## Bi4PbHg3Cs2 (P-4m2)
r2SCAN results
width of the spectral range with hyperbolic behavior: 0.00 eV
CIELAB chroma C*ab: 5
L*: 72
color coordinate a*: 2
b*: -5
minimum plasma energy over polarizations: 2.33 eV

## Al2Mg (I4/mmm)
r2SCAN results
width of the spectral range with hyperbolic behavior: 0.00 eV
CIELAB chroma C*ab: 1
L*: 95
color coordinate a*: -1
b*: 0.00
minimum plasma energy over polarizations: 8.94 eV

## MoNbIn2S4 (Pmm2)
r2SCAN results
width of the spectral range with hyperbolic behavior: 1.01 eV
CIELAB chroma C*ab: 3
L*: 71
color coordinate a*: -3
b*: 0.00
minimum plasma energy over polarizations: 0.31 eV

## Ga3CuBa (I4mm)
r2SCAN results
width of the spectral range with hyperbolic behavior: 0.00 eV
CIELAB chroma C*ab: 5
L*: 79
color coordinate a*: 3
b*: 4
minimum plasma energy over polarizations: 4.48 eV

## ScLuH2Cl2 (R3m)
r²SCAN+rVV10 results
width of the spectral range with hyperbolic behavior: 0.00 eV
CIELAB chroma C*ab: 2
L*: 63
color coordinate a*: 2
b*: -1
fraction of incident solar radiation absorbed by a flat surface: 70 %

## Hg2BaNa3 (P6/mmm)
r2SCAN results
width of the spectral range with hyperbolic behavior: 0.00 eV
CIELAB chroma C*ab: 3
L*: 86
color coordinate a*: 0.00
b*: -3
minimum plasma energy over polarizations: 3.81 eV

## PdTe5Se3 (P3m1)
r²SCAN+rVV10 results
width of the spectral range with hyperbolic behavior: 0.00 eV
CIELAB chroma C*ab: 1
L*: 86
color coordinate a*: 0.00
b*: -1
fraction of incident solar radiation absorbed by a flat surface: 33 %

## CaIn2Pb (P4/mmm)
r2SCAN results
width of the spectral range with hyperbolic behavior: 0.00 eV
CIELAB chroma C*ab: 1
L*: 91
color coordinate a*: 1
b*: 0.00
minimum plasma energy over polarizations: 7.64 eV

## GaMo2Nb (P4_2/mmc)
r2SCAN results
width of the spectral range with hyperbolic behavior: 0.00 eV
CIELAB chroma C*ab: 3
L*: 80
color coordinate a*: 1
b*: -2
minimum plasma energy over polarizations: 2.62 eV

## AgGe2SbTe4 (P4/mmm)
r²SCAN+rVV10 results
width of the spectral range with hyperbolic behavior: 0.00 eV
CIELAB chroma C*ab: 2
L*: 91
color coordinate a*: -1
b*: 2
minimum plasma energy over polarizations: 2.31 eV

## RhNa3Si (P4/nmm)
r2SCAN results
width of the spectral range with hyperbolic behavior: 0.00 eV
CIELAB chroma C*ab: 9
L*: 78
color coordinate a*: 6
b*: 7
minimum plasma energy over polarizations: 2.94 eV

## Heusler AlTiPd2 (Fm-3m)
r2SCAN results
width of the spectral range with hyperbolic behavior: 0.00 eV
CIELAB chroma C*ab: 9
L*: 74
color coordinate a*: -7
b*: 5
minimum plasma energy over polarizations: 4.18 eV

## Ti2COF (P3m1)
r²SCAN+rVV10 results
width of the spectral range with hyperbolic behavior: 0.79 eV
CIELAB chroma C*ab: 5
L*: 66
color coordinate a*: 0.00
b*: 5
minimum plasma energy over polarizations: 0.74 eV

## PtTe2 (P-3m1)
r2SCAN results
width of the spectral range with hyperbolic behavior: 0.00 eV
CIELAB chroma C*ab: 3
L*: 86
color coordinate a*: -3
b*: 2
minimum plasma energy over polarizations: 4.09 eV

## Sn2AuCs2 (Cmcm)
r2SCAN results
width of the spectral range with hyperbolic behavior: 0.74 eV
CIELAB chroma C*ab: 4
L*: 74
color coordinate a*: 0.00
b*: -4
minimum plasma energy over polarizations: 0.36 eV

## SrPd2Tl2 (I4/mmm)
r2SCAN results
width of the spectral range with hyperbolic behavior: 0.00 eV
CIELAB chroma C*ab: 25
L*: 84
color coordinate a*: -5
b*: 25
minimum plasma energy over polarizations: 4.41 eV

## Al4Ca3Si4 (Immm)
r2SCAN results
width of the spectral range with hyperbolic behavior: 0.00 eV
CIELAB chroma C*ab: 6
L*: 83
color coordinate a*: -3
b*: 6
minimum plasma energy over polarizations: 3.35 eV

## NbGeSb (P4/nmm)
r2SCAN results
width of the spectral range with hyperbolic behavior: 0.00 eV
CIELAB chroma C*ab: 3
L*: 76
color coordinate a*: -1
b*: -3
minimum plasma energy over polarizations: 2.06 eV

## β-Pd2As
r2SCAN results
width of the spectral range with hyperbolic behavior: 0.00 eV
CIELAB chroma C*ab: 7
L*: 80
color coordinate a*: 0.00
b*: 7
minimum plasma energy over polarizations: 3.84 eV

## RuTaP (Pnma)
r2SCAN results
width of the spectral range with hyperbolic behavior: 0.00 eV
CIELAB chroma C*ab: 2
L*: 79
color coordinate a*: 1
b*: 1
fraction of incident solar radiation absorbed by a flat surface: 44 %

## TcReTi (P-3m1)
r2SCAN results
width of the spectral range with hyperbolic behavior: 0.00 eV
CIELAB chroma C*ab: 1
L*: 82
color coordinate a*: 0.00
b*: 1
minimum plasma energy over polarizations: 4.89 eV

## GaPd2Sb (Pmn2_1)
r2SCAN results
width of the spectral range with hyperbolic behavior: 0.00 eV
CIELAB chroma C*ab: 4
L*: 84
color coordinate a*: 0.00
b*: 4
minimum plasma energy over polarizations: 4.20 eV

## 2H-NbSe2
r2SCAN results
width of the spectral range with hyperbolic behavior: 0.00 eV
CIELAB chroma C*ab: 7
L*: 64
color coordinate a*: -2
b*: -7
fraction of incident solar radiation absorbed by a flat surface: 67 %

## MgCuS4 (P2_1/c)
r2SCAN results
width of the spectral range with hyperbolic behavior: 0.00 eV
CIELAB chroma C*ab: 15
L*: 43
color coordinate a*: -6
b*: -14
minimum plasma energy over polarizations: 2.73 eV